DFT results

crystal	space group	functional	magnetic moment [μ_B/atom]
Al2Ga4P4S3	Cmc21, orthorhombic	HSE06	0.00
VTiSiO6	P42nm, tetragonal	r²SCAN+U	0.00
Sn6ZnMg5Sb12	P1, triclinic	r2SCAN	0.00
GeSiTe3	R-3, rhombohedral	r²SCAN+D4	0.00